{"compound": "Au₆CaSr₈", "space_group": "#148", "system": "without spin polarization", "method": "r²SCAN", "density [g/cm³]": 6.49, "cohesive energy [eV/atom]": 3.17, "states at Fermi level [per eV per atom]": 0.526}